- (100) slab in vacuum with 9 cation layers cleaved from bulk rock-salt MgO (space group Fm-3m), clean surface: r²SCAN+rVV10 (remark: not checked against measurements) surface stress along the cell's 2.96 Å edge (positive if tensile) 3.51 N/m, surface stress perpendicular to the cell's 2.96 Å edge (positive if tensile) 3.51 N/m, magnitude of the shear surface stress along the cell's 2.96 Å edge 0.00 N/m